amorphous SiO2 surface with an OH density of 4.1 nm⁻², MoO2Cl2 adsorbed on a full inhibitor layer of butyl(dimethylamino)dimethylsilane (bound by SiMe2(nBu)(NMe2) + H* → SiC6H15* + C2H7N; 2.1 per nm²), less one molecule per cell,, 1.45 nm² supercell, gas pressure 10 Pa; transition-state theory on ωB97M-V//r²SCAN+rVV10 (remark: not checked against measurements; one patch of a glass that a learned potential made; the slab has a lower form; with estimated vibrations); log10(θ) at adsorption-desorption equilibrium for the intact molecule, 400 °C, reactions ignored -8.3